Calculated properties

hybrid DFT (HSE06) predicts that tetragonal NbNa3S4 (P-42_1c, #114) has a theoretical direct gap Eg^dir of 2.71 eV and a theoretical energy gap including spin-orbit interaction of 2.70 eV.